DFT results

compound	symmetry	case	theory	result	experimental value
NaCrF3	Cmcm	-	PBE	density 3.446 g/cm³; mean distance to the nearest neighbour 2.151 Å; lattice constant a 3.271 Å; lattice constant b 10.18 Å; lattice constant c 7.639 Å; mean distance from the Cr site to its 6 nearest neighbours 2.114 Å	-
ordered Mg0.875Zn0.125S	Cmmm	-	PBEsol	density 2.973 g/cm³; mean distance to the nearest neighbour 2.562 Å; lattice constant a 7.299 Å; lattice constant b 10.31 Å; lattice constant c 7.301 Å; mean distance from the S site to its 6 nearest neighbours 2.580 Å	-
TiAlO3	P63/mmc	-	PBEsol	density 3.988 g/cm³; mean distance to the nearest neighbour 1.945 Å; lattice constant a 3.150 Å; lattice constant c 11.90 Å; shortest distance from Al to another atom 2.030 Å	-
HfZr2MoN4	Pmm2	-	PBEsol	density 9.500 g/cm³; mean distance to the nearest neighbour 2.203 Å; lattice constant a 3.155 Å; lattice constant b 4.493 Å; lattice constant c 6.324 Å; mean distance from the Mo site to its 6 nearest neighbours 2.235 Å	-
ScB2As3	P-3m1	-	PBE+D3(BJ)	density 5.144 g/cm³; mean distance to the nearest neighbour 2.206 Å; lattice constant a 3.357 Å; lattice constant c 19.28 Å; mean distance from the Sc site to its first shell of neighbours 2.635 Å	-
beta-Pd3Mg	-	-	PBE	density 9.138 g/cm³; mean distance to the nearest neighbour 2.805 Å; lattice constant a 3.967 Å; mean distance from the Mg site to its 12 nearest neighbours 2.805 Å	-
B1 zirconium(III) nitride	-	-	PBEsol	density 7.410 g/cm³; mean distance to the nearest neighbour 2.276 Å; lattice constant a 4.552 Å; mean distance from the Zr site to its 6 nearest neighbours 2.276 Å	density 7.35 g/cm³ (fcc), a = 4.56 Å (NaCl type)
VTaNb2N4	P-6m2	ordering with P-6m2 symmetry, 9% of pairs unlike	r2SCAN	density 9.526 g/cm³; mean distance to the nearest neighbour 2.180 Å; lattice constant a 2.907 Å; lattice constant c 22.56 Å	-
Zr6CN5	C2/m	-	PBEsol	density 7.275 g/cm³; mean distance to the nearest neighbour 2.276 Å; lattice constant a 5.601 Å; lattice constant b 9.707 Å; lattice constant c 5.607 Å; β of the conventional cell 109.5 °	-
ZrGeO4 (zirconium orthogermanate)	P-4m2	-	PBEsol	density 5.976 g/cm³; mean distance to the nearest neighbour 1.951 Å; lattice constant a 3.434 Å; lattice constant c 5.369 Å; mean distance from the Ge site to its 8 nearest neighbours 2.165 Å	-
ordered K0.5Li0.5BiO3	R3	-	PBEsol	density 6.792 g/cm³; mean distance to the nearest neighbour 2.146 Å; lattice constant a 5.735 Å; lattice constant c 14.42 Å; mean distance from the Bi site to its first shell of neighbours 2.121 Å	-
PtS (platinous sulfide)	P63/mmc	-	PBEsol	density 11.65 g/cm³; mean distance to the nearest neighbour 2.534 Å; lattice constant a 3.689 Å; lattice constant c 5.493 Å; mean distance from the Pt site to its 8 nearest neighbours 2.587 Å	PtS (cooperite, P42/mmc): density 10.254 g/cm³ (X-ray)
Y4PO4Cl	C2/m	-	PBE	density 4.454 g/cm³; mean distance to the nearest neighbour 2.357 Å; lattice constant a 13.89 Å; lattice constant b 3.840 Å; lattice constant c 7.885 Å; β of the conventional cell 120.5 °	-
AuGaSe2	I-42m	-	PBE	density 7.173 g/cm³; mean distance to the nearest neighbour 2.561 Å; lattice constant a 7.021 Å; lattice constant c 7.977 Å; mean distance from the Au site to its first shell of neighbours 3.090 Å	-
ordered Mg0.5Hg0.25Zn0.25O	P4mm	-	PBEsol	density 6.983 g/cm³; mean distance to the nearest neighbour 2.057 Å; lattice constant a 2.984 Å; lattice constant c 10.11 Å; mean distance from the Hg site to its 6 nearest neighbours 2.420 Å	-
SiS2 (silicon(IV) sulfide)	Pa-3	-	PBE+D3(BJ)	density 3.342 g/cm³; mean distance to the nearest neighbour 2.323 Å; lattice constant a 5.680 Å; shortest distance from Si to another atom 2.323 Å	SiS2 (orthorhombic, Ibam): density 2.02 g/cm³
RuCrCN	P63mc	-	r2SCAN	density 8.101 g/cm³; mean distance to the nearest neighbour 1.989 Å; lattice constant a 2.800 Å; lattice constant c 10.81 Å; mean distance from the Cr site to its 6 nearest neighbours 2.034 Å	-
TaMoC2	C2/m	-	PBE	density 11.51 g/cm³; mean distance to the nearest neighbour 2.157 Å; lattice constant a 10.39 Å; lattice constant b 3.124 Å; lattice constant c 8.830 Å; β of the conventional cell 114.8 °	-
rock-salt TiN	Fm-3m	-1% biaxial strain in the (110) plane	PBEsol	density 5.584 g/cm³; mean distance to the nearest neighbour 2.084 Å; shortest distance from N to its first shell of neighbours 2.084 Å; longest distance from N to its first shell of neighbours 2.101 Å; strain normal to the (110) plane 0.608 %	unstrained TiN (NaCl type, Fm-3m): density 5.44 g/cm³
rock-salt ZrC	Fm-3m	+4.5% uniaxial strain along [001]	PBE	density 6.372 g/cm³; mean distance to the nearest neighbour 2.338 Å; shortest distance from C to its first shell of neighbours 2.338 Å; longest distance from C to its first shell of neighbours 2.461 Å; mean transverse strain -0.748 %	unstrained ZrC (fcc, Fm-3m): density 6.46 g/cm³
HgMg2S2Se	Imm2	-	PBEsol	density 4.425 g/cm³; mean distance to the nearest neighbour 2.484 Å; lattice constant a 4.135 Å; lattice constant b 12.32 Å; lattice constant c 5.782 Å; mean distance from the Mg site to its 4 nearest neighbours 2.480 Å	-
Pb3Si3N8	P-6	-	PBEsol	density 7.072 g/cm³; mean distance to the nearest neighbour 1.853 Å; lattice constant a 8.339 Å; lattice constant c 3.189 Å; mean distance from the Pb site to its 4 nearest neighbours 2.139 Å	-
MnFePtCo9	P3m1	-	PBE	density 9.968 g/cm³; mean distance to the nearest neighbour 2.512 Å; lattice constant a 5.081 Å; lattice constant c 6.230 Å; mean distance from the Co site to its 12 nearest neighbours 2.542 Å	-
ScPO4 (scandium(III) phosphate)	P3121	under 15 GPa pressure	PBEsol	density 4.105 g/cm³; mean distance to the nearest neighbour 1.636 Å; mean distance from the Sc site to its 4 nearest neighbours 2.190 Å	ScPO4 (tetragonal, I41/amd) at ambient pressure: density 3.7 g/cm³